Simulation summary

Crystal; Space group; Case; Theory; Remark; Result
film of orthorhombic Tl2BeF4(100) on orthorhombic Ta3N5(110); -; -; r²SCAN+rVV10 with HSE06 band edges; -; "valence band offset Ev(Tl2BeF4) − Ev(Ta3N5) -2.17 eV; conduction band offset Ec(Tl2BeF4) − Ec(Ta3N5) 0.663 eV"
InAs(110) contacted by Ni; -; -; r²SCAN with HSE06 band edges; "this method failed a lab check: a barrier's change between two contacts on one III–V crystal; this method failed a lab check: a barrier's change between two nitrides or other such compounds on Si or Ge"; "n-type Schottky barrier height -0.466 eV; p-type Schottky barrier height 0.715 eV"
I41/amd Sn(110) on C2/m CoGe(100), fit 4; -; -; r²SCAN+rVV10; -; "work of separation (WoS) 1.95 J/m^2; shortest interfacial contact distance 2.49 angstrom; work function of Sn minus that of CoGe -0.140 eV"
R-3m NaYS2(10-11) on Pnma YCuS2(001), fit 2; -; -; r²SCAN+rVV10 with HSE06 band edges; -; "valence band offset Ev(NaYS2) − Ev(YCuS2) -0.274 eV; conduction band offset Ec(NaYS2) − Ec(YCuS2) 0.256 eV"
orthorhombic Ag2GeS3(110)/tetragonal SnO2(110), lattice match 2; -; -; r²SCAN+rVV10; -; "work of separation (WoS) 1.07 J/m^2; shortest interfacial contact distance 1.87 angstrom; interface dipole potential -0.198 eV"
Ni(111) on Hf-ended SrHfO3(101) (orthorhombic perovskite structure); -; -; r²SCAN+rVV10 with HSE06 band edges; -; n-type Schottky barrier height 2.97 eV
Pnma NiSi(011) on Pnma SrCaSn(100), fit 4; -; -; r²SCAN+rVV10; -; "shortest interfacial contact distance 2.74 angstrom; interface dipole potential 2.68 eV"
orthorhombic MoGe2(001)/cubic Cu(110), lattice match 2; -; -; r²SCAN+rVV10; -; "work of separation (WoS) 2.86 J/m^2; shortest interfacial contact distance 2.22 angstrom; work function of MoGe2 minus that of Cu -0.236 eV"
YTaN2; Pnma; (012) surface; r²SCAN; -; E_surf 1.9 J/m^2
film of tetragonal Ba3In2O6(001) on cubic GaAs(100); -; -; r²SCAN+rVV10 with HSE06 band edges; -; "valence band offset Ev(Ba3In2O6) − Ev(GaAs) -2.10 eV; conduction band offset Ec(Ba3In2O6) − Ec(GaAs) -1.29 eV"
cubic NiAl(110)/tetragonal SrAu2O4(110); -; -; r²SCAN+rVV10; this method failed a lab check: work of separation; work of separation (WoS) 3.73 J/m^2
Rh(001)–BaO(001) (rock salt type) interface; -; -; r²SCAN+rVV10; -; interfacial spacing d 2.29 angstrom
film of cubic Mg2Ge(110) on cubic PbSe(110), lattice match 3; -; -; r²SCAN+rVV10 with HSE06 band edges; -; "valence band offset Ev(Mg2Ge) − Ev(PbSe) 0.812 eV; conduction band offset Ec(Mg2Ge) − Ec(PbSe) 0.923 eV"
CaLa on top of amorphous HfO2; -; -; r²SCAN; a learned potential made the glass; separated-electrode WF 2.80 eV
InGaAs2(001) contacted by Er3Si5; -; -; r²SCAN with HSE06 band edges; "this method failed a lab check: a barrier's change between two contacts on one III–V crystal; this method failed a lab check: a barrier's change between two nitrides or other such compounds on Si or Ge; 4f levels left out"; "n-type Schottky barrier height -0.355 eV; p-type Schottky barrier height 0.874 eV"
P63/mmc Pr(0001) on P-3m1 La2O3(0001); -; -; r²SCAN+rVV10; this method failed a lab check: work of separation; work of separation (WoS) 1.17 J/m^2